Simulation summary

formula; case; method; remark; log10 of the uptake rate on TiN(100) over that on SiO2 at 150 °C; log10 of the uptake rate on TiN(100) over that on SiO2 at 250 °C; log10 of the uptake rate on TiN(100) over that on SiO2 at 350 °C
bare TiN(100) versus amorphous SiO2 with 4.1 OH per nm²; "initial uptake of bis(tert-butylimido)bis(dimethylamido)molybdenum after the inhibitor butanethiol (100 Pa; a full layer wherever it stays), precursor at 10 Pa"; transition-state theory on rev-vdW-DF2//r2SCAN+rVV10 (no better than guessing on published processes); "this method missed its lab check on sticking probabilities; first steps on ideal surfaces, not a film's selectivity; one patch of a glass that a learned potential made; the slab has a lower form; this approach missed its lab check on selectivity; uptake on SiO2 may be too high; uptake on TiN(100) is rough"; -82.9; -69.2; -59.9